First-principles data

Crystal & System & Method & Remark & Result \\
\hline
W_Hf near the amorphous HfO2/WSe2 monolayer heterointerface & a-HfO2 side, 2.7 Å from interface 1, site with 7 O nearest neighbors & HISS & one site in one model; the same calculation in HSE06 missed its lab check & Et − EV (+2/+1, ML WSe2) 0.40 eV; Et − EV (+1/0, ML WSe2) 1.30 eV \\
V_W in the near-interface region of amorphous Al2O3 on a WSe2 monolayer & depth 3.2 Å in the WSe2 monolayer from interface 2, 6 Se neighbours & HISS & one site in one model; a metastable level in HSE06; the carrier is trapped on other atoms nearby; the same calculation in HSE06 missed its lab check & Et − EV (-1/-2, ML WSe2) 0.99 eV \\